[r2SCAN meta-GGA] MgPd8In2 (C2/m): mean atoms-in-molecules (AIM) basin volume for Mg = 5.5 Å3, mean atoms-in-molecules (AIM) basin volume for Pd = 17.5 Å3, mean atoms-in-molecules (AIM) basin volume for In = 14.9 Å3
[r2SCAN meta-GGA] PuIr₆Si₄ (plutonium iridium silicide) (P-6m2): mean atoms-in-molecules (AIM) basin volume for Pu = 18.1 Å3, mean atoms-in-molecules (AIM) basin volume for Ir = 18.1 Å3, mean atoms-in-molecules (AIM) basin volume for Si = 8.9 Å3
[r2SCAN meta-GGA] CaNi₂Al₉ intermetallic (P6/mmm): mean atoms-in-molecules (AIM) basin volume for Ca = 16.2 Å3, mean atoms-in-molecules (AIM) basin volume for Ni = 32.1 Å3, mean atoms-in-molecules (AIM) basin volume for Al = 13.9 Å3
[r2SCAN meta-GGA] Ag₅Ge (silver germanide) (Cmmm): mean atoms-in-molecules (AIM) basin volume for Ag = 17.2 Å3, mean atoms-in-molecules (AIM) basin volume for Ge = 17.8 Å3
[r2SCAN+rVV10] C₇H₁₁NO₅ (P-1): mean atoms-in-molecules (AIM) basin volume for C = 8.7 Å3, mean atoms-in-molecules (AIM) basin volume for H = 3.8 Å3, mean atoms-in-molecules (AIM) basin volume for O = 17.9 Å3, mean atoms-in-molecules (AIM) basin volume for N = 10.9 Å3
[r2SCAN+rVV10] Pb₅Bi₂Te₈ (lead bismuth telluride) (P-3m1): mean atoms-in-molecules (AIM) basin volume for Pb = 27.4 Å3, mean atoms-in-molecules (AIM) basin volume for Bi = 28.0 Å3, mean atoms-in-molecules (AIM) basin volume for Te = 40.4 Å3
[r2SCAN meta-GGA] BaPdGa3 (I4mm): mean atoms-in-molecules (AIM) basin volume for Ba = 25.4 Å3, mean atoms-in-molecules (AIM) basin volume for Pd = 23.8 Å3, mean atoms-in-molecules (AIM) basin volume for Ga = 20.1 Å3
[r2SCAN meta-GGA] Sc₃Hf intermetallic (Imm2): mean atoms-in-molecules (AIM) basin volume for Sc = 16.6 Å3, mean atoms-in-molecules (AIM) basin volume for Hf = 46.0 Å3